Computed values

In2Al2BAs5 [R3m], (11-20) surface, 8.0 Å film
functional: DFT-r2SCAN
γ_surf: 0.45 J/m²

MnNi2Al3, (110) film, about 8 Å thick, with In for the outermost Al
functional: DFT-r2SCAN
magnetization M: 0.48 μ_B/atom

CaSnN2 [R-3m]
functional: DFT-PBEsol
lowest zone-center optical phonon frequency (negative if imaginary): 151.3 cm^-1
average high-frequency dielectric constant: 7.382
direction-averaged n(0): 2.717

Ca3Ga5 [P21/m], H_i× defect, supercell of 32 atoms, under gallium-rich conditions
functional: DFT (LDA)
remark: doubtful: it includes the strain energy of another functional's geometry
defect formation energy: -0.36 eV

RbNaHg2Br6 [R-3], (11-20) surface, 7.1 Å film
functional: DFT-r2SCAN
remark: doubtful: the cells may differ in a second way, such as a distortion that only some of them made, so their differences needn't come from the stated change
electron affinity (EA): 3.92 eV

In4Al2P5As [Pmm2], Pb_Al defect (site 1 of 2), 1 of 4 replaced
functional: DFT-PBEsol
substitutional energy: 2.00 eV

V2MoAl [Ama2]
functional: BEEF-vdW
formation energy from the elements: -0.20 eV per atom

(100) Mn2CoNi surface [I-4m2], 5.2 Å thick film
functional: DFT-HSE06
remark: doubtful: it includes the strain energy of another functional's geometry
γ_surf: 1.69 J/m²